DFT results

crystal	symmetry	system	theory	remark	result
CsRbFCl	No. 99	-	BLYP	doubtful: it includes the strain energy of another functional's geometry	formation enthalpy -2.34 eV/atom
Ti2SiGe	No. 31	(100) face, 9.2 Å thick	PBEsol	-	specific surface energy 1.92 J m-2
Ta2NbWAl12	No. 47	neutral vacancy on the aluminum sublattice (site 6 of 6), 32-atom supercell, elemental reference states	MACE-MPA-0 (machine-learned potential)	-	E_f 2.11 eV
SrHfTaNbO8	No. 8	-	SevenNet-0+D3(BJ) (machine-learned potential)	-	formation enthalpy -3.01 eV/atom
In3GaAl2N6	P3m1	neutral Ga-on-Al antisite (site 2 of 2), 36-atom cell, from the pure elements	LDA	doubtful: it includes the strain energy of another functional's geometry	E_f 1.68 eV
CdInAlO4	No. 160	substitutional mercury impurity at the indium site, +1.5% biaxial strain in the (0001) plane (indexed on the ordered cell), 1 in 4	r2SCAN	doubtful: it includes the strain energy of another functional's geometry	ΔE_sub 5.06 eV
CuTe	No. 225	(110) face, 3.8 Å thick	PBE+D3(BJ)	-	work function Φ 4.82 eV
GeSiO4	P-421m	-	revTPSS	-	theoretical widest band gap in the vicinity of the Fermi level 3.321 eV; theoretical E_LUMO − E_HOMO 3.321 eV
In2GaP3	No. 44	(100) face, 6.0 Å thick	LDA	-	specific surface energy 0.87 J m-2
Si4Ge3Sn	No. 6	-	PBEsol	-	average distance from Ge to its 4 nearest neighbors 2.460 Å
HfSnO4	No. 65	substitutional nitrogen impurity at the oxygen site (next to 1 Hf and 2 Sn), on 1 of 16 sublattice sites	AM05	doubtful: it includes the strain energy of another functional's geometry	ΔE_sub 4.81 eV
zinc-blende GaN	No. 216	(110) face, 9.5 Å thick	PBEsol	-	average nearest-neighbor distance 1.903 Å; slab thickness d between the centres of the outermost atoms 8.013 Å; minimum atomic pair distance r_min 1.842 Å
MgTa2O6	P42/mnm	(001) surface, 18.4 Å film	PBE	-	E_vac − E_CBM 4.60 eV
GeSi7	No. 1	substitutional phosphorus impurity at the silicon site (site 3 of 7), on 1 of 28 sublattice sites	PBE	-	theoretical widest band gap in the vicinity of the Fermi level 0.590 eV; theoretical E_LUMO − E_HOMO 0.000 eV
LaAl2Ge2	No. 164	substitutional indium impurity at the germanium site, on 1 of 12 sublattice sites	optB86b-vdW	doubtful: it includes the strain energy of another functional's geometry	ΔE_sub 0.99 eV
InAlAsP	No. 25	neutral interstitial lithium atom, 32-atom supercell, elemental reference states	MACE-MPA-0 (machine-learned potential)	-	E_f -0.40 eV